Simulation summary

At the LDA level, Mg3Y2Co2 (space group Cmmm) (shear strain of +3.6% between the [100] and [010] directions) shows a theoretical E_gap of 0.00 eV. At the SevenNet-0 (machine-learned potential) level, LuGaB2O6 (space group R-3) (-1.5% biaxial strain parallel to (0001)) shows an atomic volume of 9.9 Å³ per atom.